- ordered In0.5Al0.5S (space group C2/c, #15): r2SCAN+rVV10 electron band mass 0.19 m0
- AgSe4Tl2U (space group P2/m, #10): r2SCAN+rVV10 electron band mass 3.80 m0
- Ba3Cu2O9Pu (space group C2/m, #12): r2SCAN electron band mass 2.40 m0
- C5H5CoN5O3 (space group P-1, #2): r2SCAN+rVV10 electron band mass 8.00 m0
- N4Na2PuTh (space group P2/m, #10): r2SCAN electron band mass 1.50 m0
- Br6CaCs2Ge (space group Fm-3m, #225): r2SCAN+rVV10 electron band mass 0.49 m0
- At2Lu2Pb (space group P-3m1, #164): r2SCAN+rVV10 electron band mass 0.35 m0
- C16H17N3O3 (space group P-1, #2): r2SCAN+rVV10 electron band mass 10.00 m0